DFT results

crystal	space group	system	method	result
MoS2 (molybdenum disulphide)	-	knocked-on molybdenum atom, 2H polytype, 6-fold S-coordinated, 150-atom supercell at 0 K, r2SCAN+rVV10 lattice constants, recoil along [0.69 0.31 -1 -0.51], 31° from the nearest bond direction, impact parameter 1.2 Å to the S atom 2.1 Å ahead, single trajectory at a 22.6 eV recoil	r2SCAN molecular dynamics	distance of the struck atom from its site (at 764.12 fs) 2.41 Å
ordered In0.5Ga0.5As	-	knocked-on indium atom, CuAu-ordered ZB, knock-on atom with 4 As neighbours, 144-atom box at 0 K, recoil direction [0.59 -0.24 1], 47° off the nearest bond, undeflected path passing 1.1 Å from the As atom 4.7 Å ahead, single 13.1 eV recoil run	r2SCAN molecular dynamics	distance of the struck atom from its site (at 834.42 fs) 4.32 Å; distance of the struck atom from its site (at 1254.42 fs) 4.05 Å
BN (boron nitride)	#216	knocked-on nitrogen atom, PKA bonded to 4 B, 184-atom supercell, T = 0 K, recoil about 3° off [111] and 68° from the direction to a bonded neighbor, impact parameter 0.2 Å with the B atom 4.7 Å ahead, single trajectory at a PKA energy of 32.6 eV	r2SCAN molecular dynamics	distance of the struck atom from its site (at 25.94 fs) 2.42 Å; distance of the struck atom from its site (at 40.53 fs) 2.67 Å; distance of the struck atom from its site (at 59.74 fs) 2.12 Å; distance of the struck atom from its site (at 87.04 fs) 1.88 Å; distance of the struck atom from its site (at 130.66 fs) 2.48 Å
WSe2 (tungsten diselenide)	-	knocked-on tungsten atom, 2H, bonded to 6 Se, 150-atom periodic cell, 0 K, lattice optimised with r2SCAN+rVV10, PKA direction about 3° off a bond, pointed at that neighbour, 3° from the closest bond, 131° off the c axis, path 0.1 Å from the Se atom lying 2.5 Å ahead, E_R = 17.2 eV (single run)	r2SCAN molecular dynamics	distance of the struck atom from its site (at 10.64 fs) 0.44 Å; distance of the struck atom from its site (at 13.53 fs) 0.55 Å; distance of the struck atom from its site (at 19.99 fs) 0.76 Å; distance of the struck atom from its site (at 30.05 fs) 0.98 Å; distance of the struck atom from its site (at 41.95 fs) 1.13 Å; distance of the struck atom from its site (at 63.19 fs) 1.32 Å